Simulation summary

| formula | symmetry | system | theory | isotropic surface stress f (tensile positive) [N/m] |
|---|---|---|---|---|
| Hf4AlSi4 | C2/m | (001) surface, ending in half a plane of Al over HfSi | DFT (r2SCAN) | 1.7 |
| Cu3Ni | Pmmm | (012) facet, terminated by Cu3Ni over Cu3Ni | DFT (r2SCAN) | 2.1 |
| Ca4MgS5 | Immm | (105) surface, ending in Ca4MgS5 over Ca4MgS5 | DFT (r2SCAN) | 1.2 |
| PtSnY | P-62m | (10-10) facet, terminated by Y over Pt | DFT (r2SCAN) | 1.3 |
| CdO | F-43m | (100) surface, ending in half a plane of Cd over O | DFT (r2SCAN) | -0.6 |
| BBa2Ga2Ir2 | C2/m | (20-1) facet, terminated by Ga over Ir | DFT (r2SCAN) | 0.5 |
| SmAu2In | Fm-3m | (111) surface, ending in half a plane of In over Au | DFT (r2SCAN) | 0.6 |
| La3Pd4Si4 | Immm | (100) facet, terminated by La3Pd4Si4 over La3Pd4Si4 | DFT (r2SCAN) | 1.1 |